Calculated properties

Crystal & Case & Method & Remark & s contribution to the local spin moment in the PAW sphere [electrons] & Atomic p spin population (PAW sphere) [electrons] & d-projected spin population within the atomic PAW sphere [electrons] \\
\hline
amorphous InGaZnO4 & Zn atom (neighbours O at 1.91, 2.10, 2.13, 2.16 and 2.18 Å; nearest metal Ga at 2.81 Å; 2.59 Å from the defect) at interstitial H (charge 0; as H on metal; nearest metals Zn at 2.0 Å, Ga at 2.3 Å, Ga at 2.5 Å, Zn at 2.6 Å and Zn at 2.7 Å) & LAK on r2SCAN geometries & a learned potential made the glass; the structure isn't a minimum in HSE06; this form is never the stable one in HSE06 & -0.002 & -0.002 & 0.003 \\